Within ωB97M-V//r2SCAN+rVV10, BCl3 adsorbed on methylated amorphous SiO2 with 2.8 Si-CH3/nm² and 1.4 OH/nm² (model of SiOCH) (lateral cell area: 1.45 nm²) (remark: not checked against measurements; one patch of a glass that a learned potential made; the slab may have a lower form) is found to have an energy of molecular adsorption, with negative values meaning bound of -0.54 eV.